At the DFT-r2SCAN level, tetragonal HgP₂ (space group P4₃2₁2) shows an electron density of states mass of 0.40 m_e, an effective density of conduction states at 300 K of 6.3e+18 per cm³, a distance to the next conduction band of 0.00 eV, a hole mass of 0.61 m_e, a hole density of states mass of 1.9 m_e and an effective density of valence states at 300 K of 6.6e+19 per cm³.
According to DFT-r2SCAN, NiNb3Se6 (space group P6322) has a shear modulus of 53.5 GPa, a Young's modulus of 130 GPa, a Poisson ratio of 0.21, a density of 6.76 g/cm³, a hydrostatic bulk modulus of 73.1 GPa and a universal anisotropy index of 0.19.